First-principles data

| Compound | Symmetry | System | Functional | Remark | Result |
|---|---|---|---|---|---|
| amorphous In-Ga-Zn oxide (In:Ga:Zn = 3:1:1) | - | O atom (bonded to 2 In and 2 Zn at 1.93 to 2.19 Å), defect-free, quenched sample 3 | LAK on r²SCAN geometries | such values missed their lab check; a learned potential made the glass | nuclear quadrupole coupling constant C_Q of ¹⁷O -2.20 MHz |
| Ga DB backed by three N atoms near the interface of Si3N4 with the polar faces of GaN | - | 0.6 Å into the GaN from interface 1, the Ga face, (0001), of GaN against Si3N4, total charge 0, reaction: Ga-H + H′2 → Ga-H′ + HH′ | r²SCAN+rVV10 | one path at one site in one model; the H2 is bound to the site; not checked against measurements | initial state (IS) energy with the noninteracting neutral passivated defect and H2 gas molecule as the reference 0.70 eV; transition-state energy relative to the isolated neutral passivated site and gas-phase H2 1.43 eV |
| CH2CCCH2CHC* + O* → CH2CCCHCHC* + OH* step on the (211) surface of Ir | - | - | rev-vdW-DF2 | not checked against measurements | energy change of the surface reaction, each species adsorbed on its own -0.04 eV |
| N_O defect in a-In-Ga-Zn-O with a cation ratio of In:Ga:Zn = 3:1:2 | - | at an O site originally bonded to Ga at 1.80 Å, In at 2.07 Å, In at 2.24 Å, Fermi level at the conduction band minimum, against ½N2 and ½O2 | r2SCAN meta-GGA | a learned potential made the glass; not checked against measurements, and a related check on crystals missed; one site in one model | formation energy in charge state +1 4.64 eV; formation energy in charge state -1 4.37 eV |
| ceria (ceric oxide) | Fm-3m | Mo_{i} defect | DD-RSH-CAM | a lower state may be missing; a charge may not be stable; this method missed its lab check on levels | emission linewidth at room temperature for electron capture by the +3 charge state 0.45 eV |
| vacuum-separated ZrO2 (011) slab containing 5 cation planes and constructed from the antipolar orthorhombic structure (space group Pbca) | - | indexed on a 10.1 × 5.3 × 5.1 Å cell, bare | one-shot HSE06 on r²SCAN+rVV10 orbitals and geometries | this method missed its lab check; the k-mesh can miss a band edge | E_vac − E_VBM(bulk) averaged over both surfaces 7.51 eV |
| RhCl adsorbed on Rh(111) precovered with 4.0 I per nm² | - | 1.01 nm² cell | rev-vdW-DF2 | - | net Bader charge of the adsorbate -0.31 e; adsorbate-induced work function change 0.13 eV; highest harmonic wavenumber of the adsorbate 249 1/cm |
| gaseous RhO3⁻ | - | triplet, anion of: rhodium trioxide | PBE0-D3(BJ)//ωB97X-D3(BJ) | the singlet is spin-contaminated, so the true gap is probably about twice this | ΔE_elec(singlet − triplet) 0.37 eV |
| diamond cubic Si | Fd-3m | Rh on Si's site, charge +1, no free-carrier scattering, 1e20 defects/cm³ | HSE06 (partly with r²SCAN force constants) + T-matrix and Boltzmann transport | the same calculation in r2SCAN missed its lab check on dopants that give free carriers; from a small supercell, whose images affect the defect strongly | average phonon-defect scattering rate at 1 THz due to the mass difference only 0.21 ns⁻¹; average phonon-defect scattering rate at 1.5 THz due to the mass difference only 1.4 ns⁻¹; average phonon-defect scattering rate at 2 THz due to the mass difference only 6.9 ns⁻¹; average phonon-defect scattering rate at 3 THz due to the mass difference only 210 ns⁻¹; average phonon-defect scattering rate at 4 THz due to the mass difference only 92 ns⁻¹; average phonon-defect scattering rate at 6 THz due to the mass difference only 55 ns⁻¹ |
| AlClF2 on Al-terminated Al3Ti(110) | - | - | detailed balance with unit sticking on r²SCAN+rVV10//rev-vdW-DF2 | the same calculation in rev-vdW-DF2 missed its lab check on binding energies | log10(kd/s⁻¹) for desorption at 200 °C -7.9; log10(kd/s⁻¹) for desorption at 300 °C -3.6; log10(kd/s⁻¹) for desorption at 400 °C -0.6 |
| OH-terminated amorphous HfO2 (6.7 OH nm⁻²) | - | reaction Si(nBu)(OH)3 → Si(nBu)(OH)2* + OH* (Si(nBu)(OH)3 = butyltrihydroxysilane), 1.19 nm² cell | rev-vdW-DF2//r²SCAN+rVV10 | not checked against measurements; one patch of a glass that a learned potential made; other bonds change too | reaction energy with the products still adsorbed, referenced to the separated reactants -0.92 eV |
| the reaction Ni(EtCp)2(g) + 6 Al(CH3)2Cl(g) → NiAl3(s) + 3 Al(CH3)Cl2(g) + 23/7 cyclo[C(CHCH3)CHCHCHCH](g) + 131/14 H2(g) | - | - | r²SCAN+rVV10//rev-vdW-DF2 | this method missed its lab check, putting depositions too far uphill | reaction energy (electronic) 6.46 eV; ΔrG at 200 °C, pi = 1 bar for every gas 1.02 eV; ΔrG at 300 °C, pi = 1 bar for every gas 0.21 eV; ΔrG at 400 °C, pi = 1 bar for every gas -0.63 eV |